monoclinic PbSn₂Ta₉ [C2/m] (under biaxial strain of -3.6% in the (100) plane) was studied in DFT (r2SCAN), where its DOS near EF (about ±0.4 eV) equals 0.900 states/eV per atom, its E_strain equals 27.99 meV atom⁻¹ and its avg. in-plane stress (+ = tension) equals -3.049 GPa.